r2SCAN0 gives Al7P2As3Sb2 (space group R3m, no. 160) a computed E_gap of 1.84 eV. HISS gives NbNi2Si2 (space group Fmmm) a volume of 12.5 Å^3/atom.